First-principles data

[hybrid DFT (HSE06)] rhombohedral Ni3O6Pt in R3, neutral Pt-on-Ni antisite (site 2 of 3), 40-atom host supercell: computed largest gap near EF = 0.540 eV, computed energy gap between occupied and unoccupied states = 0.484 eV, total spin magnetic moment of the cell = 4 Bohr magnetons, maximum spin magnetic moment on a single atom = 1.729 Bohr magnetons
[hybrid DFT (HSE06)] monoclinic BaCoCuF6 in C2 (remark: doubtful): computed largest gap near EF = 3.292 eV
[PBE0] Hg2SeTe in I-42d: computed largest gap near EF = 0.986 eV, computed energy gap between occupied and unoccupied states = 0.986 eV
[SOGGA] monoclinic Ga5InP6 in P2, neutral In-on-Ga antisite (site 2 of 3), 24-atom host supercell: computed largest gap near EF = 1.350 eV, computed energy gap between occupied and unoccupied states = 1.350 eV
[hybrid DFT (HSE06)] tetragonal B4Ga3P7 in I-4m2: computed largest gap near EF = 1.092 eV, computed energy gap between occupied and unoccupied states = 1.092 eV
[hybrid DFT (HSE06)] triclinic AlAs2In3Sb2 in P1, neutral vacancy on the As sublattice (next to 2 Al and 2 In), 32-atom host supercell: computed largest gap near EF = 0.250 eV, computed energy gap between occupied and unoccupied states = 0.000 eV
[DFT (r2SCAN)] monoclinic BaO5SiZr in C2/c, neutral vacancy on the O sublattice (site 3 of 3), 32-atom host supercell: computed largest gap near EF = 2.305 eV, computed energy gap between occupied and unoccupied states = 2.305 eV
[revPBE0] orthorhombic CdPbRb2 in Cmcm, In-on-Pb substitution, on 1 of 8 sublattice sites (remark: doubtful): computed largest gap near EF = 0.981 eV, computed energy gap between occupied and unoccupied states = 0.981 eV
[hybrid DFT (HSE06)] monoclinic InSSe in P2_1/c: computed largest gap near EF = 2.139 eV, computed energy gap between occupied and unoccupied states = 2.139 eV
[DFT (r2SCAN)] monoclinic Ge2HfO8Zr in Pm, neutral vacancy on the O sublattice (site 1 of 8), 24-atom host supercell: computed largest gap near EF = 2.089 eV, computed energy gap between occupied and unoccupied states = 2.089 eV
[sX-LDA] monoclinic Ag6As4NO15Sc2 in Cm: computed largest gap near EF = 2.307 eV, computed energy gap between occupied and unoccupied states = 2.307 eV, maximum spin magnetic moment on a single atom = 0.717 Bohr magnetons
[r²SCANh] orthorhombic osmium disilicide in Cmce: computed largest gap near EF = 1.603 eV, computed energy gap between occupied and unoccupied states = 1.603 eV [measured: band gap 1.4 eV (orthorhombic)]